| Crystal | Case | Method | Remark | Segregation energy at the preferred site with respect to the substitutional position in bulk W (negative = exothermic) [eV] |
|---|---|---|---|---|
| magnesium at the [11̄0] tilt Σ3 (112) symmetric coincidence-site-lattice grain boundary in BCC W | one solute atom per 0.74 nm² | PBEsol | the same calculation in r2SCAN missed its lab check | -0.04 |